| compound | system | theory | remark | ΔH_r at 298 K [eV] |
|---|---|---|---|---|
| the reaction WOF4(g) + H2(g) + 4/3 NH3(g) → W(s) + 2/3 N2(g) + H2O(g) + 4 HF(g) | - | ωB97M-V with measured sublimation enthalpies | this method missed its lab check | 1.99 |
| reaction Co(iPr-amd)2(g) + 2 SiH4(g) → CoSi2(s) + 2 HiPr-amd(g) + 3 H2(g) | HiPr-amd: N,N'-diisopropylacetamidine, iPr-amd: N,N'-diisopropylacetamidinate | ωB97M(2) with measured sublimation enthalpies and rev-vdW-DF2's formation energy of the solid | the same calculation in ωB97M-V missed its lab check | -2.73 |
| reaction 2 Al(CH3)2Cl(g) + 1/3 [CuI]3(g) → Cu(s) + Al(CH3)2I(g) + Al(CH3)Cl2(g) + CH3(g) | - | CCSD(T) with measured sublimation enthalpies | - | 1.24 |
| reaction 5 MoOCl4(g) + 13/3 Si3H8(g) → Mo5Si3(s) + 5 SiCl4(g) + 5 SiO(g) + 52/3 H2(g) | - | CCSD(T) with measured sublimation enthalpies and rev-vdW-DF2's formation energy of the solid | - | -18.89 |
| reaction Ti(CH3)2Cp2(g) + SiHCl3(g) + 5 H2(g) → TiSi(s) + 6 C2H4(g) + 3 HCl(g) | - | CCSD(T) with measured sublimation enthalpies and rev-vdW-DF2's formation energy of the solid | - | 3.32 |
| reaction Ti(CH3)2Cp2(g) + 6 SiH2I2(g) → TiSi2(s) + 6 C2H4(g) + 4 SiI2(g) + 4 HI(g) | - | ωB97M-V with measured sublimation enthalpies and rev-vdW-DF2's formation energy of the solid | this method missed its lab check | 8.43 |
| reaction Ni(tmeda)Cl2(g) + 2/7 O2(g) → Ni(s) + 6/7 tmeda(g) + 2/7 HCN(g) + 4/7 CO(g) + 2 HCl(g) | tmeda: tetramethylethylenediamine | ωB97M-V with measured sublimation enthalpies | this method missed its lab check | 1.01 |
| reaction Ru(dmbd)(CO)3(g) + 2 CH3CH2OH(g) → Ru(s) + 2 CH3CHO(g) + 2 CH3CCH(g) + 3 HCHO(g) | dmbd: 2,3-dimethylbutadiene | ωB97M-V with measured sublimation enthalpies | this method missed its lab check | 6.26 |
| reaction RhCp(CO)2(g) + 11/12 O3(g) → Rh(s) + 3/4 CpH(g) + 5/4 CO2(g) + 2 CO(g) + 1/4 H2O(g) | - | ωB97M-V with measured sublimation enthalpies | this method missed its lab check | -7.40 |
| the reaction Ni(CH2CHCH2)Cp(g) + 5 AlH3(N(CH3)3)(g) → NiAl3(s) + AlH2Cp(g) + AlH2(CH2CHCH2)(g) + 5 N(CH3)3(g) + 11/2 H2(g) | - | CCSD(T) with measured sublimation enthalpies and rev-vdW-DF2's formation energy of the solid | - | 0.31 |
| reaction Sc(N(CH3)2)3(g) + SiH4(g) → ScSi(s) + CH3NCH2(g) + 2 HCN(g) + 7/2 H2(g) + 2 CH4(g) | - | ωB97M-V with measured sublimation enthalpies and rev-vdW-DF2's formation energy of the solid | this method missed its lab check | 1.76 |
| reaction Pt(CH3)2(CO)2(g) + 2 (CH3)2NNH2(g) → Pt(s) + 2 CH3NCH2(g) + 2 HCN(g) + 2 CO(g) + 5 H2(g) | - | ωB97M-V with measured sublimation enthalpies | this method missed its lab check | 2.91 |
| overall deposition reaction IrF₆(g) + 1/2 Si₃H₈(g) → IrSi(s) + 1/2 SiF₄(g) + 4 HF(g) | - | CCSD(T) with measured sublimation enthalpies and rev-vdW-DF2's formation energy of the solid | - | -12.38 |
| reaction 2 Ni(dmap)2(g) + SiHCl3(g) + H2(g) → Ni2Si(s) + 2 Hdmap(g) + 2 CH3N(CH3)CH2C(CH3)O(g) + 3 HCl(g) | Hdmap: 1-dimethylamino-2-propanol, dmap: 1-dimethylamino-2-propoxide | ωB97M-V with measured sublimation enthalpies and rev-vdW-DF2's formation energy of the solid | this method missed its lab check | 0.45 |
| the reaction Co(iPr-dad)2(g) + SiH3N(CH3)2(g) → CoSi(s) + iPr-dad(g) + CH3CH(CH3)NCCHNC(CH3)CH3(g) + CH3NCH2(g) + 3 H2(g) | iPr-dad: 1,4-diisopropyl-1,4-diazabutadiene | ωB97M-V with measured sublimation enthalpies and rev-vdW-DF2's formation energy of the solid | this method missed its lab check | 2.04 |
| the reaction NiCp(NO)(g) + 5/2 [AlH(CH3)2]2(g) → NiAl(s) + AlCp(g) + 3 Al(CH3)3(g) + HCHO(g) + 3 H2(g) + 1/2 N2(g) | - | ωB97M-V with measured sublimation enthalpies and rev-vdW-DF2's formation energy of the solid | this method missed its lab check | -1.53 |
| reaction Ir(CH2CHCH2)(CO)3(g) + 1/3 NH3(g) → Ir(s) + 3/2 C2H2(g) + 3 CO(g) + 3/2 H2(g) + 1/6 N2(g) | - | ωB97M-V with measured sublimation enthalpies | this method missed its lab check | 4.23 |
| the reaction Mo(C6H6)2(g) + Si2H6(g) → MoSi2(s) + C6H6(g) + 3 C2H2(g) + 3 H2(g) | - | ωB97M(2) with measured sublimation enthalpies and rev-vdW-DF2's formation energy of the solid | the same calculation in ωB97M-V missed its lab check | 3.16 |
| reaction Ni(EtCp)2(g) + 1/3 Si3H8(g) → NiSi(s) + 2 cyclo[C(CHCH3)CHCHCHCH](g) + 7/3 H2(g) | - | ωB97M-V with measured sublimation enthalpies and rev-vdW-DF2's formation energy of the solid | this method missed its lab check | 0.29 |
| reaction Ru(CO)5(g) + 3/2 AlH(CH3)2(g) → RuAl(s) + 1/2 Al(CH3)3(g) + 5 CO(g) + 3/2 CH4(g) | - | ωB97M(2) with measured sublimation enthalpies and rev-vdW-DF2's formation energy of the solid | the same calculation in ωB97M-V missed its lab check | -0.42 |
| reaction 2 Ni(CO)4(g) + 3/2 [Al(CH3)3]2(g) → Ni2Al3(s) + 9/2 C2H6(g) + 8 CO(g) | - | ωB97M-V with measured sublimation enthalpies and rev-vdW-DF2's formation energy of the solid | this method missed its lab check | -2.10 |
| reaction Ni(tmeda)Cl2(g) + 3 SiH4(g) → NiSi2(s) + tmeda(g) + SiCl2(g) + 6 H2(g) | tmeda: tetramethylethylenediamine | ωB97M(2) with measured sublimation enthalpies and rev-vdW-DF2's formation energy of the solid | the same calculation in ωB97M-V missed its lab check | 0.00 |
| reaction 2 MoO2F2(g) + 3/2 CH3CH2I(g) → Mo(s) + MoOF4(g) + 3 CO(g) + 3 H2(g) + 3/2 HI(g) | - | CCSD(T) with measured sublimation enthalpies | - | 3.41 |